Computed values

## the reaction MoO(OH)Cl2* → MoO2Cl2* + H* on Mo(111)
rev-vdW-DF2 results
transition-state O–H bond length for the bond being broken: 1.28 Å
imaginary frequency of the transition state (magnitude, rigid slab): 1439 1/cm
Bader charge on the adsorbate in the transition state (net): -2.02 e
ΔZPE‡ (forward): -0.16 eV